DFT results

Q: What does r²SCAN give for the point defect Na_Nb in intermetallic NbAl3 (space group I4/mmm, no. 139)?
A: The partial charge on sodium from Bader analysis is 0.74 e, the Na site moment, m(Na) is 0 μB, the defect relaxation volume is 7.7 Å^3 and the shortest Na-Al interatomic distance is 2.75 Å.

Q: What does PBEsol ΔSCF on r2SCAN+rVV10 geometries give for a surface Ge atom (bonded to 3 Ge, and to C of the adsorbate; 0.5 Å below the adsorbate-free surface's top heavy atom) beside the adsorbed product of the step MgCp2 → Mg(C5H5)* + C5H5* on adsorbate-free Ge(100) with buckled Ge-Ge dimers in a p(2×2) arrangement (areal coverage of 0.78 per square nanometer) (remark: its lab check passed, but had no case like this; a 3p hole stands in for the 3d one; the product may have lower forms)?
A: The BE(Ge 3d5/2) relative to E_vac of the surface prior to adsorption (single-line experimental calibration) is 34.14 eV and the ΔEB(Ge 3d5/2) relative to the substrate line is 0.32 eV.

Q: What does rev-vdW-DF2 give for the conversion of adsorbed RhCl(CO)2 and adsorbed silicon into adsorbed Rh(CO)2 and adsorbed SiCl on Rh(100) (remark: this method missed its lab check; a lower path, on which other bonds change too, may exist)?
A: The ETS − EIS, with the reactants adsorbed separately as the initial state is 0.82 eV.

Task: estimate the HISS result for an O vacancy with added Cl near the interface of Si4O5N2 on Si(001) (0.3 Å into the amorphous Si4O5N2 from interface 1) (remark: one site in one model; not checked against measurements).
Answer: Cl detachment energy to a free atom (electron chemical potential at the Si valence band top, positive if bound) 2.68 eV

Task: estimate the PBEsol ΔSCF on r2SCAN geometries result for interstitial Ti in 4H-SiC (space group P63mc) (4H polytype, charge +4, atom: Si with 4 C at 1.77 to 2.10 Å and 1 Ti at 2.34 Å, 2.3 Å from the defect) (remark: such values missed their lab check; the frozen core may make Si's shifts 10 to 20% too large).
Answer: Si 2p core-level shift relative to the same site in the perfect crystal 2.20 eV and Si 2p core-level shift with respect to the site-averaged pristine bulk value 2.22 eV

Q: What does r2SCAN on HSE06 geometries give for a V_O-N_O pair in magnesium oxide MgO (space group Fm-3m, no. 225) (charge 0, spin 1/2, about C2v symmetry, nucleus: N with 6 Mg at 2.04 to 2.09 Å, part of the defect, 4.74 Å from the atom with the most spin)?
A: The ¹⁴N nuclear quadrupole coupling constant is 0.93 MHz and the spin density integrated over the atom's Voronoi cell is 0.061 electrons.

Task: estimate the RPBE on rescaled r2SCAN geometries result for a free-standing wire, 0.58 nm across and running along [110], of intermetallic Nb3Al (space group Pm-3n, no. 223) (Al3Nb8 per period, 11 atoms in total) (remark: this method missed its lab check on elements' work functions; partly reconstructed from the ideal cut).
Answer: workfunction ϕ 3.49 eV

Q: What does rev-vdW-DF2 give for C2H5 adsorbed on Ru(0001) precovered with 1.3 cod per nm² (1.59 nm² cell, cod: 1,5-cyclooctadiene)?
A: The q_ads (Bader) is -0.30 e, the work-function difference between the surface with and without the adsorbate is -0.13 eV and the harmonic ν_max of the adsorbate is 2987 cm⁻¹.